Q: What does MVS give for PbSn4Te5 (I4)?
A: The electron effective mass m* is 0.17 m₀.

Task: estimate the MS-PBEl result for Ga5InP6 (R3).
Answer: electron effective mass m* 0.17 m₀

Q: What does r²SCAN+SOC give for ZnAg2SiS2TeSe (Cm)?
A: The electron effective mass m* is 0.16 m₀.

Q: What does HSE give for Au4Se4IBr3 (P1)?
A: The electron effective mass m* is 0.40 m₀.

Q: What does TM give for Ga2AlIn2N5 (R3m)?
A: The electron effective mass m* is 0.08 m₀.

Task: estimate the BEEF-vdW result for InYS3 (R3c).
Answer: electron effective mass m* 0.42 m₀

Task: estimate the HLE17 result for PtN2O2 (R-3m) (remark: doubtful).
Answer: electron effective mass m* 5.47 m₀

Task: estimate the mBJ result for Cd2KCsSPo2 (Cm).
Answer: electron effective mass m* 0.25 m₀